Simulation summary

formula  space group  system  method  remark  result
1T-platinum(IV) selenide  P-3m1, #164  under 2 GPa pressure  PBE+D3(BJ)  -  volume strain εV -2.840 %
bismuth oxyselenide  I4/mmm, #139  -  PBE+D3(BJ)  without LO-TO splitting  top zone-centre optical mode 442 cm⁻¹
GeSi3  Cm, #8  -  GFN1-xTB (tight binding)  -  volume 22.5 Å3/atom
Mg4As2Se  P-6m2, #187  -  revPBE+D3(BJ)  -  softest optical mode frequency at q = 0 (negative if unstable) -65.95 cm⁻¹